Q: What does DFT (r2SCAN) give for Ti₅Ta₅W₂ (No. 12)?
A: The mean density of states in a window of roughly ±0.4 eV centred on EF is 1.272 states/eV per atom.

Task: estimate the DFT (r2SCAN) result for SrMg₂O₃ (No. 71).
Answer: calculated band-gap energy 4.09 eV

Q: What does DFT (r2SCAN) give for a (110)-oriented surface of GdRhSi (No. 62) (7.3 Å film)?
A: The net spin moment is 2.50 μB per atom.

Task: estimate the HSE12s result for a (001)-oriented surface of KNaZnSe₂ (No. 15) (10.8 Å film).
Answer: calculated minimum vertical band gap 2.865 eV

Q: What does DFT (PBEsol) give for an ultrathin sheet of InPbClI₂?
A: The E_vac − E_VBM is 5.52 eV.

Task: estimate the rMS-RPBEl result for the neutral point defect V_Ca in NaCaCrH₆ (No. 216) (36-atom cell, from the pure elements) (remark: doubtful: it includes the strain energy of another functional's geometry).
Answer: formation energy E_f 6.26 eV

Q: What does DFT (PBEsol) give for a (11-20)-oriented surface of YGaN₂ (No. 156) (3.5 Å film)?
A: The calculated minimum vertical band gap is 1.743 eV.

Q: What does DFT (LDA) give for a (001) film of WPd4 (about 8 Å thick)?
A: The electron work function is 5.26 eV.

Task: estimate the hybrid DFT (HSE06) result for a (010)-oriented surface of Sc₃SbSe₂ (No. 15) (11.7 Å film).
Answer: calculated band-gap energy 0.00 eV

Q: What does optPBE-vdW give for L12 TaRh3 (Pm-3m) (remark: doubtful: it includes the strain energy of another functional's geometry)?
A: The E_f is -0.59 eV atom⁻¹.

Q: What does DFT (r2SCAN) give for BaNiGa₃ (No. 107)?
A: The lattice parameter a is 4.423 Å, the cell parameter along the c axis is 10.58 Å, the crystallographic density Dx is 6.502 g/cm^3, the nearest-neighbor distance averaged over all atoms is 2.656 Å and the shortest interatomic contact is 2.478 Å.

Q: What does hybrid DFT (HSE06) give for the neutral point defect V_O (site 3 of 8) in SrUSe₂O₈ (No. 2) (24-atom cell, from the pure elements) (remark: doubtful: it includes the strain energy of another functional's geometry)?
A: The formation energy E_f is 2.66 eV.

Q: What does DFT (PBEsol) give for Cu₂AlFeS₄ (No. 82)?
A: The mean atomic volume is 17.8 Å^3/atom.

Q: What does DFT (r2SCAN) give for K₂LaO₆I (No. 225)?
A: The calculated maximum bandgap in the neighbourhood of the Fermi energy is 3.218 eV and the calculated energy of the lowest unoccupied state relative to the highest occupied state is 3.218 eV.

Task: estimate the PET-OMat-S+D3(BJ) (machine-learned potential) result for a (11-20)-oriented surface of ordered Cd₀.₅Hg₀.₅S₀.₅Se₀.₅ (No. 156) (8.5 Å film).
Answer: surface energy 0.35 J/m²

Task: estimate the hybrid DFT (HSE06) result for the neutral point defect V_F in potassium tetrafluorobromate (No. 140) (24-atom cell) (remark: doubtful).
Answer: calculated maximum bandgap in the neighbourhood of the Fermi energy 2.738 eV

Q: What does PET-MAD-S 1.6 (machine-learned potential) give for a (110)-oriented surface of CaRhN (No. 123) (12.6 Å film)?
A: The surface energy is 0.82 J/m².

Q: What does HSE12s give for Li₄SeO₅ (No. 15)?
A: The calculated minimum vertical band gap is 5.474 eV.

Q: What does HISS give for the neutral point defect In_Al (site 2 of 2) in ordered In₀.₆₂₅Al₀.₃₇₅N (No. 6) (32-atom cell)?
A: The calculated maximum bandgap in the neighbourhood of the Fermi energy is 2.573 eV and the calculated energy of the lowest unoccupied state relative to the highest occupied state is 2.573 eV.

Q: What does HISS give for a (11-20)-oriented surface of RuNi₃Cu₂ (No. 156) (3.8 Å film)?
A: The calculated band-gap energy is 0.00 eV.

Task: estimate the DFT (r2SCAN) result for a (100)-oriented surface of MgCu₂GeSe₄ (No. 121) (11.4 Å film).
Answer: E_vac − E_VBM 5.92 eV

Q: What does AM05 give for HfZr3Ir4Ni4 (Cm) (remark: doubtful: it includes the strain energy of another functional's geometry)?
A: The E_f is -0.62 eV atom⁻¹.

Task: estimate the DFT (r2SCAN) result for Au₃GeSb (No. 2) (remark: doubtful).
Answer: E_f 0.06 eV atom⁻¹

Q: What does hybrid DFT (HSE06) give for the neutral point defect V_Hf in Hf₂MnIr (No. 225) (32-atom cell)?
A: The mean density of states in a window of roughly ±0.4 eV centred on EF is 0.311 states/eV per atom.